Computed values

At the DFT (r2SCAN) level, ZrTi₄Fe₅ in No. 123 shows an average QTAIM atomic volume of Zr of 14.3 Å³, an average QTAIM atomic volume of Ti of 10.4 Å³ and an average QTAIM atomic volume of Fe of 17.2 Å³. At the DFT (r2SCAN) level, Y₅PdZn₄ in No. 123 shows an average QTAIM atomic volume of Y of 17.2 Å³, an average QTAIM atomic volume of Pd of 28.7 Å³ and an average QTAIM atomic volume of Zn of 27.3 Å³. At the DFT (r2SCAN) level, KYTi₂O₆ in No. 15 shows an average QTAIM atomic volume of K of 18.6 Å³, an average QTAIM atomic volume of Y of 12.6 Å³, an average QTAIM atomic volume of Ti of 8.4 Å³ and an average QTAIM atomic volume of O of 17.4 Å³. According to DFT (r2SCAN), Co₇Rh₃ in No. 12 has an average QTAIM atomic volume of Co of 10.7 Å³ and an average QTAIM atomic volume of Rh of 15.2 Å³. According to DFT (r2SCAN), Ge₃Si₁₃ in No. 1 has an average QTAIM atomic volume of Ge of 23.0 Å³ and an average QTAIM atomic volume of Si of 20.0 Å³. At the r2SCAN+rVV10 level, Cs₅Re₂N₆ in No. 15 shows an average QTAIM atomic volume of Cs of 35.3 Å³, an average QTAIM atomic volume of Re of 14.6 Å³ and an average QTAIM atomic volume of N of 19.5 Å³. At the r2SCAN+rVV10 level, CsPa2Cl8 in P-1 shows an average QTAIM atomic volume of Cs of 38.1 Å³, an average QTAIM atomic volume of Pa of 20.4 Å³ and an average QTAIM atomic volume of Cl of 31.8 Å³. According to DFT (r2SCAN), CuAl in No. 221 has an average QTAIM atomic volume of Cu of 18.1 Å³ and an average QTAIM atomic volume of Al of 7.8 Å³. At the DFT (r2SCAN) level, Ti₄Rh₃Pd₂ in No. 12 shows an average QTAIM atomic volume of Ti of 9.8 Å³, an average QTAIM atomic volume of Rh of 19.7 Å³ and an average QTAIM atomic volume of Pd of 18.6 Å³. At the r2SCAN+rVV10 level, Cs₃Ag₃As₂ in No. 166 shows an average QTAIM atomic volume of Cs of 36.8 Å³, an average QTAIM atomic volume of Ag of 26.1 Å³ and an average QTAIM atomic volume of As of 34.2 Å³. According to DFT (r2SCAN), LiGdP₂S₆ in No. 2 has an average QTAIM atomic volume of Li of 4.4 Å³, an average QTAIM atomic volume of Gd of 16.8 Å³, an average QTAIM atomic volume of P of 10.6 Å³ and an average QTAIM atomic volume of S of 30.2 Å³. At the DFT (r2SCAN) level, sodium hemiphosphate in No. 14 shows an average QTAIM atomic volume of Na of 8.8 Å³, an average QTAIM atomic volume of H of 1.3 Å³, an average QTAIM atomic volume of P of 2.9 Å³ and an average QTAIM atomic volume of O of 17.7 Å³. At the DFT (r2SCAN) level, Ba₂Au₃ZnGe₄ in No. 115 shows an average QTAIM atomic volume of Ba of 25.2 Å³, an average QTAIM atomic volume of Au of 25.4 Å³, an average QTAIM atomic volume of Zn of 17.0 Å³ and an average QTAIM atomic volume of Ge of 20.3 Å³. According to DFT (r2SCAN), Au₃In₂Ge in No. 36 has an average QTAIM atomic volume of Au of 23.9 Å³, an average QTAIM atomic volume of In of 18.9 Å³ and an average QTAIM atomic volume of Ge of 16.5 Å³. According to DFT (r2SCAN), calcite LuBO3 in R-3c has an average QTAIM atomic volume of Lu of 11.9 Å³, an average QTAIM atomic volume of B of 1.5 Å³ and an average QTAIM atomic volume of O of 14.3 Å³. According to r2SCAN+rVV10, C₁₃H₁₈N₂O₃ in No. 4 has an average QTAIM atomic volume of C of 9.0 Å³, an average QTAIM atomic volume of H of 6.6 Å³, an average QTAIM atomic volume of O of 14.4 Å³ and an average QTAIM atomic volume of N of 12.6 Å³. According to DFT (r2SCAN), GeB₄O₇ in No. 31 has an average QTAIM atomic volume of Ge of 15.1 Å³, an average QTAIM atomic volume of B of 1.2 Å³ and an average QTAIM atomic volume of O of 11.4 Å³. At the DFT (r2SCAN) level, Ag3ZnCr8Se16 in R3m shows an average QTAIM atomic volume of Ag of 22.3 Å³, an average QTAIM atomic volume of Zn of 15.3 Å³, an average QTAIM atomic volume of Cr of 10.8 Å³ and an average QTAIM atomic volume of Se of 27.1 Å³. At the r2SCAN+rVV10 level, C₁₃H₂₄ClNO in No. 2 shows an average QTAIM atomic volume of C of 9.7 Å³, an average QTAIM atomic volume of H of 5.8 Å³, an average QTAIM atomic volume of O of 19.3 Å³, an average QTAIM atomic volume of N of 7.2 Å³ and an average QTAIM atomic volume of Cl of 34.6 Å³. At the DFT (r2SCAN) level, Sc₄AsSe₄ in No. 87 shows an average QTAIM atomic volume of Sc of 11.1 Å³, an average QTAIM atomic volume of As of 33.9 Å³ and an average QTAIM atomic volume of Se of 31.0 Å³. At the r2SCAN+rVV10 level, Ag2CuBr2Cl in Cmc21 shows an average QTAIM atomic volume of Ag of 20.5 Å³, an average QTAIM atomic volume of Cu of 13.7 Å³, an average QTAIM atomic volume of Br of 28.4 Å³ and an average QTAIM atomic volume of Cl of 24.4 Å³. At the DFT (r2SCAN) level, TiO(SeO₄) in No. 62 shows an average QTAIM atomic volume of Ti of 7.0 Å³, an average QTAIM atomic volume of Se of 8.2 Å³ and an average QTAIM atomic volume of O of 16.4 Å³. At the DFT (r2SCAN) level, KSb₄F₁₃ in No. 82 shows an average QTAIM atomic volume of K of 20.6 Å³, an average QTAIM atomic volume of Sb of 17.8 Å³ and an average QTAIM atomic volume of F of 15.1 Å³. At the DFT (r2SCAN) level, uranium tetraaluminide in No. 74 shows an average QTAIM atomic volume of U of 23.7 Å³ and an average QTAIM atomic volume of Al of 17.8 Å³. According to r2SCAN+rVV10, C₇H₁₈Br₂N₄OPdS in No. 2 has an average QTAIM atomic volume of Br of 36.2 Å³. According to DFT (r2SCAN), MgNiCu14 in Amm2 has an average QTAIM atomic volume of Mg of 4.9 Å³, an average QTAIM atomic volume of Ni of 13.3 Å³ and an average QTAIM atomic volume of Cu of 12.0 Å³. According to DFT (r2SCAN), SrSi₇N₁₀ in No. 7 has an average QTAIM atomic volume of Sr of 20.3 Å³, an average QTAIM atomic volume of Si of 3.2 Å³ and an average QTAIM atomic volume of N of 17.0 Å³. According to DFT (r2SCAN), Pd2PtGa8 in C2/m has an average QTAIM atomic volume of Pd of 18.7 Å³, an average QTAIM atomic volume of Pt of 22.7 Å³ and an average QTAIM atomic volume of Ga of 15.1 Å³. According to DFT (r2SCAN), Fe3IrSi4 in R3 has an average QTAIM atomic volume of Fe of 10.7 Å³, an average QTAIM atomic volume of Ir of 19.1 Å³ and an average QTAIM atomic volume of Si of 10.6 Å³. According to r2SCAN+rVV10, NaLiTeSe3 in P21/m has an average QTAIM atomic volume of Na of 9.4 Å³, an average QTAIM atomic volume of Li of 3.7 Å³, an average QTAIM atomic volume of Te of 22.6 Å³ and an average QTAIM atomic volume of Se of 37.8 Å³. At the r2SCAN+rVV10 level, GST-415 in No. 71 shows an average QTAIM atomic volume of Ge of 20.5 Å³, an average QTAIM atomic volume of Sb of 26.5 Å³ and an average QTAIM atomic volume of Te of 32.3 Å³. According to r2SCAN+rVV10, C14H14MnN2O5S2 in C2/c has an average QTAIM atomic volume of N of 13.9 Å³, an average QTAIM atomic volume of H of 5.4 Å³, an average QTAIM atomic volume of Mn of 10.1 Å³, an average QTAIM atomic volume of C of 9.6 Å³, an average QTAIM atomic volume of O of 16.6 Å³ and an average QTAIM atomic volume of S of 25.0 Å³.